DFT results

HSE06 run on O_i near the a-Al2O3/bixbyite In2O3(001) interface, 2.7 Å from interface 2 inside amorphous Al2O3, coordinated by 1 Al + 1 In + 1 O in the +2 charge state and by 2 Al + 2 In in the -2 state (remark: one site in one model; not converged with the cell's size; its depth differs with its charge; this method missed its lab check) finished: +2/0 ionization level above the VBM of bixbyite In2O3 = 1.29 eV, transition level below conduction band of bixbyite In2O3 (+2/0) = 1.31 eV, Fermi level above the amorphous Al2O3 VBM at which charge states +2 and 0 have equal formation energy = 0.94 eV, trap level (+2/0) below EC of a-Al2O3 = 4.50 eV